When dissociative ionization of gaseous CH2FCHF2 by electron impact to give rearranged CHF2CH2⁺, neutral F and 2 outgoing electrons (parent molecule: 1,1,2-trifluoroethane) is calculated with ωB97M-V//ωB97X-D3(BJ), the thermochemical threshold energy at 0 K is 12.21 eV.

We ran ωB97M-V//ωB97X-D3(BJ) on the gas-phase dissociative ionization e⁻ + WF2Cl2 → WF2Cl + Cl⁺ + 2 e⁻ (remark: not checked against measurements) and found that its thermochemical threshold energy at 0 K is 16.72 eV.

When the gas-phase dissociative electron attachment e⁻ + Mo(MeCp)(CO)(NO) → Mo(MeCp)(CO)⁻ + NO is calculated with ωB97M-V//ωB97X-D3(BJ) (remark: not checked against measurements; a ground state's spin is unsure), the thermochemical threshold energy at 0 K is 2.38 eV.

When the gas-phase dissociative electron attachment e⁻ + Al(OEt)2 → Al(OEt) + OEt⁻ is calculated with ωB97M-V//ωB97X-D3(BJ) (remark: not checked against measurements), the thermochemical threshold energy at 0 K is 0.90 eV.

When the gas-phase ion-pair formation e⁻ + BEtCl → BEt⁺ (rearranged) + Cl⁻ + e⁻ is calculated with r2SCAN-D4//ωB97X-D3(BJ) (remark: not checked against measurements), the thermochemical threshold energy at 0 K is 8.99 eV.

When the gas-phase ion-pair formation e⁻ + InH3(OMe2) → InH3⁻ + Me2O⁺ + e⁻ is calculated with r2SCAN-D4//ωB97X-D3(BJ) (remark: not checked against measurements), the thermochemical threshold energy at 0 K is 9.39 eV.

We ran B2GP-PLYP-D3(BJ)//ωB97X-D3(BJ) on the gas-phase dissociative ionization e⁻ + GaMe(OSiH3) → Ga(OSiH3) + CH3⁺ + 2 e⁻ (remark: not checked against measurements) and found that its thermochemical threshold energy at 0 K is 10.53 eV.

We ran PBE0-D3(BJ)//ωB97X-D3(BJ) on dissociative electron capture by gaseous WF4 to give WF3 + F⁻ (remark: not checked against measurements; a ground state's spin is unsure) and found that its thermochemical threshold energy at 0 K is 1.98 eV.

When the reaction ZrH2F(g) + e⁻ → ZrH2⁻(g) + F(g) is calculated with r2SCAN-D4//ωB97X-D3(BJ) (remark: not checked against measurements), the thermochemical threshold energy at 0 K is 6.23 eV.

We ran ωB97M-V//ωB97X-D3(BJ) on the gas-phase dissociative ionization e⁻ + GeH2(NCMe) → GeH(NCMe) + H⁺ + 2 e⁻ (NCMe: acetonitrile) (remark: not checked against measurements) and found that its thermochemical threshold energy at 0 K is 16.38 eV.

When the gas-phase electron-impact dissociative ionization e + Rh(SiH3)(CO)4 → Rh(SiH3)(CO)3⁺ + CO + 2e is calculated with r2SCAN-D4//ωB97X-D3(BJ) (remark: not checked against measurements), the thermochemical threshold energy at 0 K is 9.30 eV.

When the gas-phase dissociative electron attachment e⁻ + 2-C5F8 → C2F5 + CF3CC⁻ (parent molecule: octafluoro-2-pentyne) is calculated with PBE0-D3(BJ)//ωB97X-D3(BJ) (remark: not checked against measurements), the thermochemical threshold energy at 0 K is 1.20 eV.

We ran r2SCAN-D4//ωB97X-D3(BJ) on the gas-phase dissociative ionization e⁻ + Mo(OEt) → Mo + OEt⁺ (rearranged) + 2 e⁻ (remark: not checked against measurements) and found that its thermochemical threshold energy at 0 K is 9.34 eV.

We ran ωB97M-V//ωB97X-D3(BJ) on the gas-phase dissociative ionization e⁻ + AuMe(NH3) → AuMe⁺ + NH3 + 2 e⁻ (remark: not checked against measurements) and found that its thermochemical threshold energy at 0 K is 10.46 eV.

We ran ωB97M-V//ωB97X-D3(BJ) on the gas-phase dissociative electron attachment e⁻ + Al(iBu)Cl2 → Al(iBu)Cl + Cl⁻ (remark: not checked against measurements) and found that its thermochemical threshold energy at 0 K is 1.59 eV.

We ran PBE0-D3(BJ)//ωB97X-D3(BJ) on the gas-phase dissociative ionization e⁻ + ZnEt2(NHMe2) → ZnEt2⁺ + HNMe2 + 2 e⁻ (remark: not checked against measurements) and found that its thermochemical threshold energy at 0 K is 8.34 eV.

When the gas-phase dissociative electron attachment e⁻ + GeH3(OMe) → GeH3 + OCH3⁻ is calculated with B2GP-PLYP-D3(BJ)//ωB97X-D3(BJ) (remark: not checked against measurements), the thermochemical threshold energy at 0 K is 2.25 eV.

When the gas-phase dissociative electron attachment e⁻ + BH2(NMe2) → BH2 + NMe2⁻ is calculated with ωB97M-V//ωB97X-D3(BJ) (remark: not checked against measurements), the thermochemical threshold energy at 0 K is 5.23 eV.

When the gas-phase electron-impact dissociative ionization e + BCl2(PH3) → BCl2⁺ + PH3 + 2e is calculated with PBE0-D3(BJ)//ωB97X-D3(BJ) (remark: not checked against measurements), the thermochemical threshold energy at 0 K is 8.47 eV.

When the gas-phase DEA channel BCl3(py) + e⁻ → BCl3⁻ + py (py: pyridine) is calculated with B2GP-PLYP-D3(BJ)//ωB97X-D3(BJ) (remark: not checked against measurements), the thermochemical threshold energy at 0 K is 0.68 eV.

We ran B2GP-PLYP-D3(BJ)//ωB97X-D3(BJ) on the gas-phase dissociative electron attachment e⁻ + C2F5I → CF3CFI⁻ + F (parent molecule: pentafluoroiodoethane) (remark: not checked against measurements) and found that its thermochemical threshold energy at 0 K is 2.58 eV.

When the gas-phase dissociative electron attachment e⁻ + MoOClBr → MoOCl + Br⁻ is calculated with ωB97M-V//ωB97X-D3(BJ) (remark: not checked against measurements), the thermochemical threshold energy at 0 K is 0.48 eV.

When the gas-phase dissociative ionization e⁻ + AlF(OH)2 → Al(OH)2⁺ + F + 2 e⁻ is calculated with r2SCAN-D4//ωB97X-D3(BJ) (remark: not checked against measurements; a structure keeps a stray imaginary mode), the thermochemical threshold energy at 0 K is 14.00 eV.

We ran B2GP-PLYP-D3(BJ)//ωB97X-D3(BJ) on the gas-phase dissociative electron attachment e⁻ + In(O)H → InO + H⁻ (remark: not checked against measurements) and found that its thermochemical threshold energy at 0 K is 2.00 eV.